DFT results

PBEsol gives SbInSe$_{2}$ in #166 a mass per unit volume of 6.268 g/cm³, a mean distance to the closest neighbouring atom of 2.938 Å, an a-axis length of 4.162 Å, a lattice parameter c of 20.90 Å and a ⟨d$_{NN}$⟩ (Sb site, 6-fold coordination) of 2.907 Å. HSE06 gives CsLiPtF$_{6}$ in #149 a mass per unit volume of 4.538 g/cm³, a mean distance to the closest neighbouring atom of 2.069 Å, an a-axis length of 5.351 Å, a lattice parameter c of 6.624 Å and a ⟨d$_{NN}$⟩ (Pt site, 6-fold coordination) of 1.935 Å. PBEsol predicts that BiPO$_{4}$ in #88 has a mass per unit volume of 7.199 g/cm³, a mean distance to the closest neighbouring atom of 1.701 Å, an a-axis length of 4.906 Å, a lattice parameter c of 11.65 Å and a ⟨d$_{NN}$⟩ (P site, 4-fold coordination) of 1.557 Å. As measured, BiPO4 (P21/m) has a density of 6.323 g/cm³. PBEsol gives HfSe in #194 a mass per unit volume of 11.46 g/cm³, a mean distance to the closest neighbouring atom of 2.702 Å, an a-axis length of 3.414 Å, a lattice parameter c of 7.396 Å and a ⟨d$_{NN}$⟩ (Hf site, 6-fold coordination) of 2.702 Å. r²SCAN predicts that TiTe2 in Pbcn has a mass per unit volume of 6.074 g/cm³, a mean distance to the closest neighbouring atom of 2.704 Å, an a-axis length of 6.161 Å, a length of lattice vector b of 7.979 Å, a lattice parameter c of 6.742 Å and a mean bond length at the Ti site for 6-fold coordination of 2.766 Å. Measurements on TiTe2 (CdI2 type, P-3m1) find a density of 6.26 g/cm³ (X-ray diffraction). PBEsol predicts that AuGa in #194 (remark: doubtful) has a mass per unit volume of 12.05 g/cm³. PBEsol predicts that CaAg$_{2}$S$_{2}$ in #164 has a mass per unit volume of 5.362 g/cm³, a mean distance to the closest neighbouring atom of 2.633 Å, an a-axis length of 4.129 Å, a lattice parameter c of 6.712 Å and a ⟨d$_{NN}$⟩ (Ca site, 6-fold coordination) of 2.829 Å. r²SCAN predicts that TaNiSi in #216 (-1% equibiaxial strain in (001)) has a mass per unit volume of 10.06 g/cm³, a mean distance to the closest neighbouring atom of 2.430 Å, a shortest bond length from Ni to its first coordination sphere of 2.430 Å, a first-shell Ni bond distance (max.) of 2.430 Å and an out-of-plane strain ε$_{⊥}$ for the (001) orientation of 1.029 %. r²SCAN predicts that RbNbF3 in Pm-3m (remark: doubtful: the cells may be in different spin or electronic states, so their differences needn't come from the stated change) has a mass per unit volume of 4.848 g/cm³, a mean distance to the closest neighbouring atom of 2.339 Å, an a-axis length of 4.320 Å and a ⟨d$_{NN}$⟩ (Nb site, 6-fold coordination) of 2.160 Å. HSE06 gives Zr$_{3}$N$_{4}$ in #227 a mass per unit volume of 5.805 g/cm³, a mean distance to the closest neighbouring atom of 2.128 Å, an a-axis length of 9.104 Å and a mean bond length at the Zr site for 4-fold coordination of 2.169 Å. As measured, Zr3N4 (cubic (c-Zr3N4), I-43d) has a density of 7.15 g/cm³. r²SCAN gives SrCaAuAg in #38 a mass per unit volume of 6.366 g/cm³, a mean distance to the closest neighbouring atom of 3.045 Å, an a-axis length of 4.672 Å, a length of lattice vector b of 4.231 Å, a lattice parameter c of 11.42 Å and a ⟨d$_{NN}$⟩ (Ag site, 2-fold coordination) of 2.877 Å. r²SCAN gives La$_{3}$Tl$_{3}$SeS$_{2}$Te$_{3}$ in #8 a mass per unit volume of 6.272 g/cm³, a mean distance to the closest neighbouring atom of 3.103 Å, an a-axis length of 7.789 Å, a length of lattice vector b of 13.49 Å, a lattice parameter c of 8.260 Å and an angle β between the conventional lattice vectors a and c of 108.4 °. PBEsol gives Yb$_{4}$Sb$_{2}$O in #139 a mass per unit volume of 9.521 g/cm³, a mean distance to the closest neighbouring atom of 2.610 Å, an a-axis length of 4.587 Å and a lattice parameter c of 15.78 Å. r²SCAN predicts that In3BP3Sb in Amm2 has a mass per unit volume of 4.979 g/cm³, a mean distance to the closest neighbouring atom of 2.307 Å, an a-axis length of 4.061 Å, a length of lattice vector b of 8.055 Å, a lattice parameter c of 11.62 Å and a ⟨d$_{NN}$⟩ (In site, 4-fold coordination) of 2.588 Å. HSE06 predicts that AlVO$_{4}$ in #216 (-2% equibiaxial strain in (001)) has a mass per unit volume of 1.917 g/cm³, a mean distance to the closest neighbouring atom of 1.691 Å, a shortest bond length from V to its first coordination sphere of 1.682 Å, a first-shell V bond distance (max.) of 1.682 Å and an out-of-plane strain ε$_{⊥}$ for the (001) orientation of 2.953 %. PBEsol predicts that VZn in P21/m has a mass per unit volume of 7.357 g/cm³, a mean distance to the closest neighbouring atom of 2.533 Å, an a-axis length of 2.579 Å, a length of lattice vector b of 4.243 Å, a lattice parameter c of 4.804 Å and an angle β between the conventional lattice vectors a and c of 92.81 °. r²SCAN predicts that ordered In$_{1.5}$Ga$_{0.5}$NSb in #8 has a mass per unit volume of 6.383 g/cm³, a mean distance to the closest neighbouring atom of 2.257 Å, an a-axis length of 12.73 Å, a length of lattice vector b of 3.958 Å, a lattice parameter c of 7.158 Å and an angle β between the conventional lattice vectors a and c of 98.53 °. r²SCAN gives SnSi$_{5}$ in #119 a mass per unit volume of 3.216 g/cm³, a mean distance to the closest neighbouring atom of 2.410 Å, an a-axis length of 3.972 Å, a lattice parameter c of 16.96 Å and a ⟨d$_{NN}$⟩ (Sn site, 4-fold coordination) of 2.550 Å. r²SCAN predicts that Hf$_{2}$Ag in #139 has a mass per unit volume of 12.58 g/cm³, a mean distance to the closest neighbouring atom of 3.001 Å, an a-axis length of 3.205 Å and a ⟨d$_{NN}$⟩ (Hf site, 12-fold coordination) of 3.085 Å. r²SCAN gives YPtP2 in I-4m2 a mass per unit volume of 7.737 g/cm³, a mean distance to the closest neighbouring atom of 2.445 Å, an a-axis length of 3.924 Å, a lattice parameter c of 9.646 Å and a ⟨d$_{NN}$⟩ (Pt site, 4-fold coordination) of 2.355 Å. r²SCAN gives WP in #109 a mass per unit volume of 12.32 g/cm³, a mean distance to the closest neighbouring atom of 2.455 Å, an a-axis length of 3.220 Å, a lattice parameter c of 11.17 Å and a minimum distance from W to any other atom of 2.455 Å. Experimentally, WP (MnP-type, Pnma) has a density of 12.3 g/cm³. r²SCAN predicts that MgPbC$_{4}$N$_{4}$S$_{4}$ in #82 has a mass per unit volume of 2.713 g/cm³, a mean distance to the closest neighbouring atom of 1.487 Å, an a-axis length of 11.70 Å, a lattice parameter c of 4.152 Å and a ⟨d$_{NN}$⟩ (Pb site, 4-fold coordination) of 2.893 Å. r²SCAN predicts that LaPtPdAu in Pmmm has a mass per unit volume of 13.56 g/cm³, a mean distance to the closest neighbouring atom of 2.976 Å, an a-axis length of 4.061 Å, a length of lattice vector b of 4.351 Å, a lattice parameter c of 4.418 Å and a ⟨d$_{NN}$⟩ (Pt site, 12-fold coordination) of 3.026 Å. r²SCAN gives Na$_{2}$ZnGeCl$_{6}$ in #146 a mass per unit volume of 2.539 g/cm³, a mean distance to the closest neighbouring atom of 2.393 Å, an a-axis length of 6.720 Å, a lattice parameter c of 19.90 Å and a ⟨d$_{NN}$⟩ (Na site, 6-fold coordination) of 2.833 Å.